DFT results

A surface Hf atom (bonded to 6 O and H; 1.6 Å below the adsorbate-free surface's top heavy atom) beside the adsorbed product of the step O-Hf(NEtMe)3* → O-HfH(NEtMe)2* + MeN=CHMe (earlier: Hf(NEtMe)4 binds at O-H and loses NEtMe as HNEtMe) on hydroxylated monoclinic HfO2(-111), with 2.3 terminal OH and 2.3 bridging OH per nm² (coverage 0.76 per nm²) was studied in r2SCAN ΔSCF on r2SCAN+rVV10 geometries (remark: its lab check passed, but had no case like this; its calibration, in a metal, may not carry over; the product may have lower forms; less sure for a transition metal in a compound), where its Hf 4f7/2 core-level binding energy (CLBE, from the surface's pre-adsorption vacuum level, aligned to one measured peak) equals 21.29 eV.
Within r2SCAN ΔSCF, an In atom (with a share of the trapped electrons; neighbours O at 2.09, 2.17, 2.31, 2.42 and 2.45 Å; nearest metal In at 3.03 Å; 1.65 Å from the defect) at an O vacancy (charge 0; the missing O was bonded to 2 In and 1 Ga; nearest metals In at 1.5 Å, In at 1.6 Å, Ga at 2.9 Å, Ga at 3.1 Å and In at 3.4 Å) in amorphous In-Ga-Zn oxide (In:Ga:Zn = 3:1:2) (remark: not checked against measurements; a learned potential made the glass; it may ionize in a larger cell; includes a lasting rearrangement of the glass) is found to have an In 3d BE shift vs. mean In BE of the defect-free film of -0.31 eV.
Within rev-vdW-DF2, an ordered monolayer of the phosphonic acid C18H39O3P (R-PO(OH)2 → RPO3H* + H*, R = octadecyl, H* on a surface anion) on bare rutile SnO2(110) (remark: not checked against measurements; sensitive to the slab's thickness; a small difference, which magnifies errors; at one density or more, a proton has passed between the heads, so the equation gives their average form; at one density or more, protons moved, so the layer isn't quite the equation's product) is found to have a reaction energy ΔE$_{r}$ per molecule inserted into the monolayer (from 2.33 to 3.11 molecules/nm², negative if downhill) of -3.5 eV.
The band of the skeletal bend at C bonded to two C and Si (mixed with the C-C stretch of CH bonded to two C; antisymmetric Si-O stretch of O bonded to two Si; one mode per cell) at the reacting site after the step O-H* + SiPh(OMe)3 → O-SiPh(OMe)2* + MeOH on (101) surface of α-cristobalite SiO$_{2}$ with 4.9 Q³ silanols/nm² (1.6 nm² cell) was studied in DFT (PBEsol) (remark: such values missed their lab check in r2SCAN+rVV10; the product may have lower forms), where its ν̃_harm equals 1115 1/cm.
cleavage of hydrogen from surface-bound CH$_{2}$C, with CHC and H both staying adsorbed, on Al$_{3}$Ta(110) terminated by aluminum was studied in r2SCAN+rVV10//rev-vdW-DF2 (remark: not checked against measurements), where its energy of reaction with all species adsorbed separately equals 0.82 eV.
The initial uptake of bis(ethylcyclopentadienyl)ruthenium after the inhibitor 2,2,6,6-tetramethyl-3,5-heptanedione (enol) (100 Pa; a layer with a one-molecule gap in each cell wherever it stays) on bare Ru(0001) versus methylated amorphous SiO2 (a model of SiOCH), with 2.8 Si-CH3 and 1.4 OH per nm² (precursor at 10 Pa) was studied in transition-state theory on r2SCAN+rVV10 (no better than guessing on published processes) (remark: this method missed its lab check on sticking probabilities; first steps on ideal surfaces, not a film's selectivity; one patch of a glass that a learned potential made; the limits are for a further step that takes 1 s or no time; the slab may have a lower form; this approach missed its lab check on selectivity; uptake on Ru(0001) is rough; uptake on SiOCH may be too high), where its lower bound on log10(r$_{uptake}$ on Ru(0001) / r$_{uptake}$ on SiOCH) at 150 °C equals 18.8 and its upper bound for the uptake rate on Ru(0001) relative to that on SiOCH, as log10, at 150 °C equals 22.8.
Within DFT-LDA, orthorhombic antipolar Hf$_{0.5}$Zr$_{0.5}$O$_{2}$ (space group No. 61, Pbca) containing indium on 18.8% of its cation sites and charge-balancing oxygen vacancies on 4.69% of its O sites (stress-free, one quasi-random Hf13Zr13In6O61 cell) (remark: not checked against measurements) is found to have a shortest pseudocubic lattice parameter of 5.013 angstrom, an intermediate axis length of the pseudocubic unit cell of 5.053 angstrom and a longest pseudocubic lattice parameter of 5.159 angstrom.
the hcp Ru(0001) / 3 atomic planes of N-terminated rock-salt TiN(111) / CsCl-type RuAl(110) junction (listed from the bottom up, matched at 12:10:6 surface cells, strained by up to 3.8%, each crystal's close-packed rows turned from the last one's by 27° then 21°) was studied in r2SCAN + Landauer transport (remark: this method missed its lab check on sharp joins of pure metals; an idealized interface; it has moments that may be an artifact), where its specific resistance equals 3.37 fΩ m², its mean probability of electron backscattering into the lower Ru for incidence from that side equals 85.2 %, its mean electron reflection probability, upper RuAl side equals 81.7 % and its Landauer conductance per unit area equals 0.2476 ×10¹⁵ S/m².